Calculated properties

When a Ga atom (bonded to 5 O; 3.52 Å from the defect) at interstitial H (charge -1; as H on metal; nearest metals Ga at 1.8 Å, In at 1.9 Å, In at 2.7 Å, Ga at 2.9 Å and Ga at 3.4 Å) in non-crystalline In-Ga oxide of metal composition In:Ga = 1:2 is calculated with r2SCAN (remark: such values missed their lab check; a learned potential made the glass; usually not the lowest form at this charge), the quadrupole coupling C_Q of ⁷¹Ga is 23.7 MHz and the field-gradient asymmetry η is 0.27. We ran RPBE//rev-vdW-DF2 on atomic carbon on the nickel/silicon-terminated (111) face of NiSi precovered with silicon at 7.8 atoms/nm² (1.16 nm² cell) (remark: the same calculation in rev-vdW-DF2 missed its lab check on clean surfaces; the surface itself rearranges) and found that its formation energy (against CH4(g) and H2(g)) is 1.92 eV and its change in adsorption energy from the clean surface (positive if weaker) is -0.34 eV. We ran B3LYP-D4/C-PCM on the aqueous cleavage of the Si-O bond of Si((CH2)3NH2)(OH)2-OSiH3 (a cluster model of a low-k film or a silane's monolayer) by OH⁻ (3 further explicit waters, etchant at 1 mol/L, associative path) (remark: this method missed its lab check) and found that its Gibbs energy rise at 25 °C (between the two points that set ωB97M-V's barrier) is 81.4 kJ/mol. When Zr at the symmetric [12̄10] tilt grain boundary with (101̄2) boundary plane in hcp Ru (substituting for Ru 1.3 Å from the boundary plane, one solute atom per 0.69 nm²) is calculated with r2SCAN (remark: this method missed its lab check), the segregation energy from a substitutional site in bulk Ru (negative if bound) is -0.38 eV. We ran HSE06 ΔSCF on r2SCAN+rVV10 geometries on a surface In atom (bonded to 4 O, and to C of the adsorbate; 1.3 Å below the adsorbate-free surface's top heavy atom) beside intact adsorbed MgCp2 on amorphous InGaZnO₄ with a surface OH density of 6.9 nm⁻² (coverage 0.86 per nm²) (remark: its lab check passed, but had no case like this; one small patch, and a learned potential made the glass; the surface is metastable, as it has a lower form; partly dissociated, with a bond stretched by over 18%; its calibration, in a metal, may not carry over; a bond of the surface opens) and found that its core-level In 3d5/2 binding energy (from the vacuum level of the adsorbate-free surface, calibrated to one measured line) is 449.42 eV. When interstitial Na at the coherent twin boundary on (111) in SiC (space group F-43m) (a rotation twin, charge +1) is calculated with PBEsol on r2SCAN geometries (remark: not checked against measurements), the segregation energy (on the lowest site in the fault, negative if bound, from the side of the polar fault on which the guest's energy is lower) is -1.215 eV. We ran r2SCAN+rVV10 on one Ar atom in HfSiO₄ in non-crystalline form (at one cell's bottleneck, in a ring of 4 Hf, 2 Si and 6 O atoms, centred 2.01 Å from the nearest atom of the undisturbed glass, closest contact Ar to O 2.61 Å, at the transition state) (remark: a learned potential made the glass; the top is approximate, as no saddle converged) and found that its Bader charge of Ar is -0.02 e, its largest displacement of an atom of the glass is 0.61 Å and its strain energy of the glass is 0.69 eV. We ran ωB97X-D3(BJ) on gaseous Ga(AsH3)⁻ (triplet, anion of: (arsine)gallium) and found that its Ga-As distance is 2.660 Å. When the band of the bend of SiH bonded to three Si (6 modes per cell) at the reacting site before the step SiHCl3(g) → SiCl3* + H* (at two bonded surface atoms (bare Si and bare Si)) on otherwise H-covered Si(110) (1.3 nm² cell) is calculated with r2SCAN+rVV10, the harmonic wavenumber (intensity-weighted mean) is 624 cm-1 and the harmonic wavenumber with D in place of H is 466 cm-1. We ran r2SCAN on r2SCAN+rVV10 geometries on a slab model of the monoclinic ZrO₂ (1̄11) surface (P21/c, free-standing, 3 cation layers) (with 4 × (O replaced by 2 F) on each face per 44 Å² cell) (remark: not checked against measurements) and found that its surface energy (mean of both faces, relative to the crystal and free HF and H2O at 0 K) is -1.28 J/m2, its energy relative to the bulk monoclinic (P21/c) phase and free HF and H2O at 0 K is -590.0 meV per cation, its energy change from the bare film (per O replaced by 2 F, taking up HF and giving off H2O, negative if favorable) is -1.676 eV and its magnitude of the difference between its faces' vacuum levels is 0.00 eV. We ran B2GP-PLYP-D3(BJ)//ωB97X-D3(BJ) on dissociative electron capture by gaseous TaCl₂Br₃ to give TaCl₂Br₂ + Br⁻ (remark: not checked against measurements) and found that its thermochemical threshold energy at 0 K is -0.16 eV. When Gd,Nb-codoped polar orthorhombic HfO₂ (Pca2₁) with 3.12% Gd and 3.12% Nb on the cation sites (stress-free, one quasi-random Hf30GdNbO64 cell, uniform polarization reversal with oxygen crossing the cation planes, through Pbcm) is calculated with r2SCAN+rVV10 (remark: not checked against measurements), the switching barrier is 160.8 meV per formula unit, the energy of the reversed state relative to the start, with the dopants left in place is 0.5 meV per formula unit and the spontaneous polarization (half the charge switched along c) is 67.8 μC/cm². When gaseous Nb(NEt2) (name: (diethylamido)niobium) is calculated with B2GP-PLYP-D3(BJ)//ωB97X-D3(BJ) (remark: not checked against measurements), the vertical ionization energy is 5.96 eV and the adiabatic ionization energy (the cation is rearranged) is 5.58 eV. We ran r2SCAN on one excess H2O in molecular or dissociated (2 OH) form in a-InGaZnO (In/Ga/Zn = 2/1/3) (charge 0, as two hydroxyls, with O bonded to Zn at 2.01 Å, In at 2.18 Å, In at 2.30 Å, and O bonded to Zn at 1.92 Å, In at 2.13 Å) (remark: a learned potential made the glass) and found that its highest harmonic wavenumber of the defect's atoms, with the host held is 3021 cm-1 and its mean Bader charge of that O is -1.28 e. When SiMe3Cl adsorbed on α-cristobalite SiO2(101) with 4.9 single silanols per nm² (coverage 0.61 per nm², intact) is calculated with CCSD(T)-corrected RPA+rSE//r2SCAN+rVV10 (remark: not checked against measurements; the cluster correction is less sure than usual), the adsorption energy (negative if bound) is -0.47 eV. We ran HSE06 on r2SCAN geometries on a Zn atom (bonded to 3 O at 1.82 to 1.94 Å) in amorphous In-Ga-Zn oxide (In:Ga:Zn = 4:1:1) (defect-free, quenched sample 2) (remark: such values missed their lab check; a learned potential made the glass) and found that its quadrupole coupling C_Q of ⁶⁷Zn is 57.7 MHz. We ran PBEsol on rescaled r2SCAN geometries on the Ru-H pair (Ru on Al's site and interstitial H) in Al (space group Fm3̄m) (108-site supercell, 3.33 Å apart, sharing 2 host neighbours, H beside 4 Al) (remark: not checked against measurements; takes r2SCAN's k-mesh correction, which is too large for this functional) and found that its binding energy (positive if they attract) is 0.059 eV. We ran transition-state theory on r2SCAN+rVV10 on the reaction Si-C + CH3OH → Si-OCH3 + H-C of one molecule with one Si-C bond in hydrogenated amorphous silicon carbonitride (SiCN:H) with 39% H (modelled as Si36N22C28H54) (at one 1.89 Å bond picked for a low product, with the attacked Si bonded to 1 H, 1 N and 2 C, and the leaving C to 1 H and 3 Si at angles of 90°, 110° and 146° to the bond) (remark: not checked against measurements; the glass is a bond-switching model; no tunnelling or back reaction) and found that its log10 of the prefactor in s⁻¹ (including the zero-point term, 900 °C) is 12.1. We ran transition-state theory on optB88-vdW//r2SCAN+rVV10 on the reaction OH* + BuSH → SBu* + H2O (BuSH = butanethiol) on GaN(0001) with 3/4 ML OH and 1/4 ML H₂O on the top-layer Ga atoms (1.05 nm² cell, gas at 10 Pa) (remark: r2SCAN+rVV10 missed its lab check on sticking probabilities; a lower path may exist; other bonds change too; the polar slab has an unscreened field; the slab has a lower form) and found that its Arrhenius activation energy of the reaction from the adsorbed state (250 °C) is 1.15 eV, its log10 of the rate constant of the reaction from the adsorbed state in s⁻¹ (250 °C) is -0.5, its log10 of the reverse rate constant in s⁻¹ (250 °C) is 1.7 and its log10 of the reaction probability per collision (250 °C) is -11.7. We ran r2SCAN molecular dynamics on the recoil ejection of W from the surface of pristine W(100) (kick along the outward normal to the W atom, which has 9 W-W bonds to the surface and is outermost, 0.80 nm² cell at 0 K) (remark: this method missed its lab check on differences between elements' cohesive energies; r2SCAN probably overstates the slab's magnetism; the free atom's calculated spin isn't the real one's) and found that its threshold recoil energy is 8.55 eV and its ratio of the threshold recoil energy to the frozen-atom removal energy is 1.09. We ran r2SCAN on a Si dangling bond (backed by two Si and one Ge, a centre of the Pb family) near the interface of SiO₂ on fully strained Si₀.₇₅Ge₀.₂₅(001) (a_∥ = a_Si) (0.9 Å into the Si0.75Ge0.25 from interface 1, total charge -1, reaction: Si-H + H in a bond of the channel → bare Si + H2) (remark: one path at one site in one model; the bonds that change differ from those named; the products have a lower arrangement; only H's modes are counted; the same calculation in HSE06 missed its lab check) and found that its zero-point correction to the forward barrier (with hydrogen) is -0.107 eV, its zero-point correction to the forward barrier (with deuterium) is -0.076 eV, its zero-point correction to the reverse barrier (with hydrogen) is -0.057 eV, its zero-point correction to the reverse barrier (with deuterium) is -0.041 eV, its zero-point correction to the reaction energy (with hydrogen) is -0.050 eV and its zero-point correction to the reaction energy (with deuterium) is -0.035 eV. We ran r2SCAN on a single H trapped at an O vacancy in amorphous Ga–Zn–O with an Ga:Zn cation ratio of 1:2 (charge 0, with H bonded to Ga at 1.70 Å, Zn at 1.74 Å, and 2.56 Å from the nearest O) (remark: a learned potential made the glass) and found that its Bader charge of H is -0.45 e. We ran r2SCAN+rVV10 on NiAl (110) surface, bare before adsorption, with 26.0 × 10¹⁴ F atoms/cm² adsorbed (0.92 nm² cell) (remark: a rebuilt layer, which a real surface needn't reach) and found that its mean Bader charge before the modification (surface Ni bonded to 2 F of the added atoms) is -1.81 e, its mean Bader charge after the modification (surface Ni bonded to 2 F of the added atoms) is 0.33 e, its mean length of the intact back bonds to Al before the modification (surface Ni bonded to 2 F of the added atoms) is 2.380 Å and its mean length of the intact back bonds to Al after the modification (surface Ni bonded to 2 F of the added atoms) is 2.639 Å. When the reaction HfCl4 → HfCl3* + Cl* at a full inhibitor layer of butylphosphonic acid (bound by BuPO3H2 → PC4H10O3* + ½ H2; 5.6 per nm²) on clean TiN(100) (1.78 nm² cell, gas at 10 Pa) is calculated with transition-state theory on r2SCAN+rVV10 (remark: not checked against measurements; from a constrained structure, not a true saddle; its electronic state is in doubt; with estimated vibrations), the log10 of the prefactor of the reaction from the adsorbed state in s⁻¹ (250 °C) is 11.6 and the log10 of the rate constant of the reaction from the adsorbed state in s⁻¹ (250 °C) is -61.4. We ran r2SCAN+rVV10 on Zn-substituted anatase TiO₂ with 1 Zn on the Ti sublattice and 1 vacancy on the O sublattice per 16 f.u. (lowest arrangement found, stress-free, space group Pm) (remark: not checked against measurements) and found that its shortest lattice constant is 3.751 Å, its middle lattice constant is 3.801 Å, its longest lattice constant is 9.710 Å, its volume per formula unit is 34.61 Å³ and its largest displacement from an ideal site is 0.75 Å. We ran LAK on r2SCAN geometries on an O atom (bonded to 3 In; 3.18 Å from the defect) at an O vacancy (charge +2; the missing O was bonded to 2 In and 1 Ga; nearest metals In at 2.1 Å, In at 2.4 Å, Ga at 2.6 Å, Ga at 3.6 Å and In at 3.7 Å) in non-crystalline In-Ga oxide of metal composition In:Ga = 1:1 (remark: such values missed their lab check; a learned potential made the glass; includes a lasting rearrangement of the glass) and found that its quadrupole coupling C_Q of ¹⁷O is 4.48 MHz. When the reaction GeH4(g) → GeH3* + H* (dissociative adsorption) at the two atoms of one dimer (bare Ge and bare Ge) on clean Si(001)-(2×1) whose top two atomic layers are Ge (2.36 nm² cell) is calculated with transition-state theory on RPBE//r2SCAN+rVV10 (remark: r2SCAN+rVV10 missed its lab check on barriers), the log10 of the rate of crossing the barrier in s⁻¹ (from the gas at 1 Torr, per free site, 400 °C) is -3.5, the log10 of the rate of crossing the barrier in s⁻¹ (from the gas at 1 Torr, per free site, 600 °C) is -1.9, the log10 of the rate of crossing the barrier in s⁻¹ (from the gas at 1 Torr, per free site, 800 °C) is -0.9 and the log10 of the rate of crossing the barrier in s⁻¹ (from the gas at 1 Torr, per free site, 1000 °C) is -0.1. We ran r2SCAN on Ca,Nb-codoped polar orthorhombic Hf₀.₅Zr₀.₅O₂ (Pca2₁) with 6.25% Ca and 12.5% Nb on the cation sites (stress-free, one quasi-random Hf13Zr13Nb4Ca2O64 cell) (remark: not checked against measurements) and found that its mean optical permittivity is 5.00. When an ordered monolayer of the carboxylic acid C5H10O2 (R-COOH → RCOO* + H*, R = butyl, H* on a surface anion) on bare Cu2O(111) (3.23 molecules per nm², 1 per cell) is calculated with rev-vdW-DF2 (remark: this kind of calculation missed its lab check; a non-stoichiometric surface may be more stable; includes a rearrangement of the surface), the monolayer thickness (from the uncoated surface's top atom to the molecules', not counting H) is 4.9 Å. When gaseous AuMe3(PMe3) (name: trimethyl(trimethylphosphine)gold) is calculated with r2SCAN-D4//ωB97X-D3(BJ) (remark: not checked against measurements), the vertical ionization energy is 7.72 eV and the adiabatic ionization energy is 7.20 eV. When a shorted capacitor of wurtzite Al0.67Sc0.33N (0001) between Ta(111) electrodes (8 cation planes thick, ordered alloy with zigzag chains of the rarer cation, bcc Ta strained to fit the film, single domain) is calculated with LDA on r2SCAN+rVV10 geometries (remark: not checked against measurements; the electrode is strained by up to 5.3%; an electrode reconstructed; an interface reacted), the out-of-plane electric field in the film (negative if it opposes the polarization) is -2.6 MV/cm. When the reaction CH3C(O)CHC(O)O* → CH3C(O)CHCO* + O* on Cu(111) is calculated with RPBE//rev-vdW-DF2, the activation barrier from the adsorbed reactant is 0.87 eV.